Simulation summary

[SevenNet-l3i5 (machine-learned potential)] RbKHgSb in P-6m2: Hill-averaged shear modulus GH = 4.49 GPa, modulus of elasticity (Hill average) = 12.22 GPa, c11 = 20.51 GPa, c12 = 14.81 GPa, c13 = 10.88 GPa, c33 = 19.10 GPa